Crystal	System	Functional	Remark	Result
MoF5 adsorbed on Mo(110)	-	RPBE//rev-vdW-DF2	the same calculation in rev-vdW-DF2 missed its lab check; some starts fell apart, so it may be short-lived	adsorption energy ΔE_ads (exothermic negative) -2.62 eV; energy of formation from Mo(s), HF(g) and H₂(g) -3.29 eV
CH₄* on Si-terminated t-WSi₂(112)	-	RPBE//rev-vdW-DF2	the same calculation in rev-vdW-DF2 missed its lab check	adsorption energy ΔE_ads (exothermic negative) 0.07 eV
Hf(NMe2)4 adsorbed on bare Ge(100), with buckled dimers (p(2×2))	0.78 intact molecules per nm²	ωB97M-V//r²SCAN+rVV10	the same calculation in r2SCAN+rVV10 missed its lab check	adsorbate binding energy Eb (more negative = stronger binding) -3.26 eV
Ir(EtCp)(cod) adsorbed on Ir(111) precovered with 1.2 (EtCp) per nm²	1.61 nm² cell, cod: 1,5-cyclooctadiene	rev-vdW-DF2	this method missed its lab check on clean surfaces	adsorption energy ΔE_ads (exothermic negative) -1.33 eV
TiF₄ on (1×1)-H/Ru(0001), H at fcc sites	0.99 intact molecules per nm²	rev-vdW-DF2	not checked against measurements	adsorbate binding energy Eb (more negative = stronger binding) -0.22 eV
WCl₅ adsorbed on the clean RuAl(110) surface	1.00 intact molecules per nm²	vdW-DF2	the same calculation in r2SCAN+rVV10 missed its lab check; at best metastable, as a reacted form is lower in r2SCAN+rVV10	adsorbate binding energy Eb (more negative = stronger binding) -2.61 eV
Al(NMe2)3 adsorbed on a free monolayer of MoS2	0.72 intact molecules per nm²	ωB97M-V//r²SCAN+rVV10	not checked against measurements; counts from the monomer, though the vapour can be largely dimers	adsorbate binding energy Eb (more negative = stronger binding) -0.91 eV
adsorbed NO on β-phase Mo₂N(001) with a mixed Mo–N termination	-	rev-vdW-DF2	this method missed its lab check	adsorption energy ΔE_ads (exothermic negative) -3.77 eV; ΔE_form with NH₃, H₂O and H₂ gases as the energy reference 0.44 eV
OH adsorbed on hydroxylated monoclinic ZrO2(-111), with 4.5 bridging OH per nm²	0.75 intact molecules per nm²	r²SCAN+rVV10	not checked against measurements	adsorbate binding energy Eb (more negative = stronger binding) -1.64 eV
CF₄ adsorbate on a fluorinated α-Al₂O₃(0001) slab, 15.3 bridging F atoms/nm²	0.73 intact molecules per nm²	rev-vdW-DF2//r²SCAN+rVV10	not checked against measurements	adsorbate binding energy Eb (more negative = stronger binding) -0.14 eV
TiI₄(ads) on TiSi₂(021) (C49 structure, Si termination, a < c < b)	-	r²SCAN+rVV10//rev-vdW-DF2	the same calculation in rev-vdW-DF2 missed its lab check; the surface itself rearranges	adsorption energy ΔE_ads (exothermic negative) -2.07 eV; energy of formation from Ti(s), HI(g) and H₂(g) -6.84 eV
AlCl3 adsorbed on bare bixbyite In2O3(111)	coverage 0.56 per nm², intact	RPA@PBEsol//r²SCAN+rVV10	not checked against measurements; counts from the monomer, though the vapour can be largely dimers	adsorbate binding energy Eb (more negative = stronger binding) -3.04 eV
WCl6 adsorbed on amorphous HfO2 with 6.7 OH per nm²	coverage 0.84 per nm², intact	rev-vdW-DF2//r²SCAN+rVV10	not checked against measurements; one small patch, and a learned potential made the glass; at best metastable, as a reacted form is lower in r2SCAN+rVV10; a bond of the surface opens	adsorbate binding energy Eb (more negative = stronger binding) -1.03 eV
H₂O adsorbate on a fluorinated wurtzite-type ZnO(10-10) slab, 11.9 F atoms/nm²	0.75 intact molecules per nm²	ωB97M-V//r²SCAN+rVV10	not checked against measurements; the surface is metastable, as it has a lower form	adsorbate binding energy Eb (more negative = stronger binding) -0.75 eV
RuCp2 adsorbed on fluorinated β-Ga2O3(010), with 2.9 terminal F and 8.7 bridging F per nm²	coverage 0.73 per nm², intact	RPBE-D3//r²SCAN+rVV10	not checked against measurements; the surface is metastable, as it has a lower form; a bond of the surface opens	adsorbate binding energy Eb (more negative = stronger binding) -1.22 eV
NiO/Ni(111)	-	r²SCAN+rVV10//rev-vdW-DF2	the same calculation in rev-vdW-DF2 missed its lab check	adsorption energy ΔE_ads (exothermic negative) -4.59 eV; energy of formation from Ni(s), H₂O(g) and H₂(g) 1.15 eV